Simulation summary

tetragonal Hf₂ZrNi₄Bi₂Sb₂ (#121), electrons by HSE06 with spin–orbit coupling -> highest power factor over relaxation time (300 K) 10 ×10¹⁰ W/(m K² s), highest power factor over relaxation time (600 K) 35 ×10¹⁰ W/(m K² s), highest power factor over relaxation time (900 K) 67 ×10¹⁰ W/(m K² s)
La2Rh3Si5 (Ibam) by DFT (r2SCAN) -> superconducting gap 0.53 meV, gap spread 50 %, London penetration depth 98 nm, coherence length 75 nm, Sommerfeld coefficient with phonon enhancement 18 mJ/(K² mol of formula units), states of both spins at Fermi level 0.45 per eV per atom
ZnRhF6 (R-3) by DFT (r2SCAN) (remark: without LO-TO splitting) -> highest zone-center phonon frequency 612 cm⁻¹
monoclinic Cs₃BP₂ (#15), holes by r2SCAN with spin–orbit coupling -> Seebeck coefficient at 900 K (doping 1e+18 per cm³) 819 μV/K, Seebeck coefficient at 900 K (doping 1e+19 per cm³) 620 μV/K, Seebeck coefficient at 900 K (doping 1e+20 per cm³) 422 μV/K, Seebeck coefficient at 900 K (doping 1e+21 per cm³) 223 μV/K
tetragonal LaNiZnSn₂ (#129) by PBEsol with spin–orbit coupling -> resistivity rise at 300 K 0.35 % per K, resistivity at 77 K 4.2 μΩ cm, resistivity of 8nm wire along best of three axes at 300 K 35 μΩ cm, current weighted mean free path at 300 K 9.8 nm, Drude lifetime at 300 K 14 fs, electronic thermal conductivity by Wiedemann Franz at 300 K 34 W/(m K)
cubic Ti₃Zn₃C (#227) by DFT (r2SCAN) -> vibrational free energy (50 K) 46 meV/atom, vibrational free energy (100 K) 44 meV/atom, vibrational free energy (200 K) 31 meV/atom, vibrational free energy (298 K) 9 meV/atom, vibrational free energy (600 K) -99 meV/atom, vibrational free energy (1000 K) -301 meV/atom
MgTiTeO6 (P-31c), at 300 K by DFT (r2SCAN) -> cubic forces at classical thermal displacements percent of harmonic 13, four phonon percent of heat carrying phonons scattering 6, tunnelling percent of conductivity 6
tetragonal CaLa₂Se₄ (#122), 300 K by r2SCAN+rVV10 -> lattice thermal conductivity within one 100 nm grain (a) 1.2 W/(m K), lattice thermal conductivity within one 100 nm grain (b) 1.2 W/(m K), lattice thermal conductivity within one 100 nm grain (c) 1.3 W/(m K)
trigonal BiMgIO₆ (#149) by DFT (r2SCAN) -> mean phonon frequency (Bi) 91 cm-1, mean phonon frequency (Mg) 346 cm-1, mean phonon frequency (I) 274 cm-1, mean phonon frequency (O) 438 cm-1
tetragonal Cd₄BeSe₅ (#82) by r2SCAN+rVV10 -> volume 25.6 Å³ per atom
orthorhombic La₂MnSbO₇ (#74) by hybrid DFT (HSE06) -> electronic permittivity 4.45, refractive index 2.11, birefringence 0.190, reflectance below the gap 0.127, electronic polarisability 18.9 Å³ per formula unit
orthorhombic LiAg₃O₂ (#72) by r2SCAN with spin–orbit coupling (remark: The undoped crystal's own electrons and holes change the coefficient by 10 μV/K or more up to 10¹⁸ per cm³ at 900 K, and the second set's often at heavier doping and lower temperature too. Those values hang on the gap, and on giving electrons and holes the same relaxation time. r2SCAN usually makes a gap too narrow. HSE06 gives these bands a gap of 1.83 eV) -> undoped Seebeck coefficient (600 K) -11 μV/K, undoped Seebeck coefficient (900 K) -142 μV/K
monoclinic MnSc₂Se₂S₂ (#8), 600 K by DFT (r2SCAN) -> cubic forces at classical thermal displacements percent of harmonic 26, four phonon percent of heat carrying phonons scattering 13, tunnelling percent of conductivity 20
RuPS (P21/c) by DFT (r2SCAN) -> nearest neighbours (P–S) 2.23 Å, nearest neighbours (Ru–S) 2.32 Å
cubic BaTaF₇ (#205), 300 K by DFT (r2SCAN) -> lattice thermal conductivity 0.87 W/(m K), isotopically pure lattice thermal conductivity 0.87 W/(m K), lattice thermal conductivity in 100 nm grains 0.80 W/(m K), lattice thermal diffusivity 0.34 mm²/s, isochoric heat capacity 2.55 MJ/(m³ K), heat capacity weighted anharmonic linewidth percent of frequency 4.1
monoclinic Ga₂AlAsTe₃ (#8) by r2SCAN+rVV10 and r2SCAN -> strongest infrared line 317 cm-1, strongest infrared line's intensity 285 km/mol, total infrared intensity 1513 km/mol, highest polar longitudinal frequency 377 cm-1
SnV3O8 (Cm) by r2SCAN+U (remark: without LO-TO splitting) -> highest zone-center phonon frequency 907 cm⁻¹
orthorhombic ordered Mg₀.₅Hg₀.₅Se (#31), 300 K by r2SCAN+rVV10 -> frequency below which heat is carried (50%) 66 cm-1, frequency below which heat is carried (90%) 95 cm-1
monoclinic As₂Se₂S (#12) by r2SCAN+rVV10 and r2SCAN -> electron Frohlich coupling 0.519, electron polaron binding 12 meV, electron polaron mass 0.22 m_e, hole Frohlich coupling 1.02, hole polaron binding 24 meV, hole polaron mass 0.98 m_e
scheelite-type calcium selenate by DFT (r2SCAN) -> electronic permittivity 3.11, ionic permittivity 6.52, refractive index 1.76, birefringence 0.023, reflectance below the gap 0.076, electronic polarisability 7.32 Å³ per formula unit
cubic TaCoGe (#216) by DFT (r2SCAN) -> electron Frohlich coupling 0.403, electron polaron binding 17 meV, electron polaron mass 1.6 m_e, hole Frohlich coupling 0.365, hole polaron binding 16 meV, hole polaron mass 1.3 m_e
(NH4)2SnCl6 (Fm-3m) by r2SCAN+rVV10 (remark: has imaginary modes; without LO-TO splitting) -> highest zone-center phonon frequency 3419 cm⁻¹
tetragonal samarium vanadate (#88), 600 K by DFT (r2SCAN) -> median free path (heat carriers) 15 nm, median speed (heat carriers) 3.0 km/s, median lifetime (heat carriers) 3.9 ps
rhombohedral GeSb₂Se₄ (#160) by HSE06 with spin–orbit coupling -> undoped Seebeck coefficient with scattering by density of states (300 K) -40 μV/K, undoped Seebeck coefficient with scattering by density of states (600 K) -35 μV/K, undoped Seebeck coefficient with scattering by density of states (900 K) -27 μV/K
Cs2NaInF6 (Fm-3m), electrons by HSE06 with spin–orbit coupling -> Seebeck coefficient at 900 K (doping 1e+18 per cm³) -558 μV/K, Seebeck coefficient at 900 K (doping 1e+19 per cm³) -361 μV/K, Seebeck coefficient at 900 K (doping 1e+20 per cm³) -176 μV/K
weberite-type Nd₃NbO₇ (#62) by DFT (r2SCAN) -> mean on site force constant (Nd) 208 N/m, mean on site force constant (Nb) 469 N/m, mean on site force constant (O) 174 N/m
orthorhombic Rb₂Pd₃S₄ (#70), 300 K by DFT (r2SCAN) -> median speed (heat carriers along the best direction) 1.5 km/s, median lifetime (heat carriers along the best direction) 4.9 ps
CdZnO2 (Pmn21), at 300 K by DFT (r2SCAN) -> lattice thermal conductivity 10 W/(m K), isotopically pure lattice thermal conductivity 11 W/(m K), lattice thermal conductivity in 100 nm grains 6.7 W/(m K), lattice thermal diffusivity 4.1 mm²/s, isochoric heat capacity 2.49 MJ/(m³ K), heat capacity weighted anharmonic linewidth percent of frequency 1.2
rhombohedral calcium orthotellurate (#148) by DFT (r2SCAN) -> isochoric specific heat at 298 K 0.562 J/(g K)
monoclinic Ca₂PtScO₆ (#14) by DFT (r2SCAN) -> mean phonon frequency 333 cm-1, Debye temperature of the mean phonon frequency 638 K, widest phonon gap 114 cm-1, zero point energy 61.9 meV/atom, isochoric specific heat at 298 K 0.475 J/(g K)
CoP2O6 (C2/c) by r2SCAN+U -> rms displacement along one axis at 0 K (Co) 0.041 Å, rms displacement along one axis at 0 K (P) 0.040 Å, rms displacement along one axis at 0 K (O) 0.058 Å
trigonal HgAsP (#156) by r2SCAN+rVV10 -> vibrational free energy (50 K) 25 meV/atom, vibrational free energy (100 K) 15 meV/atom, vibrational free energy (200 K) -18 meV/atom, vibrational free energy (298 K) -62 meV/atom, vibrational free energy (600 K) -238 meV/atom, vibrational free energy (1000 K) -530 meV/atom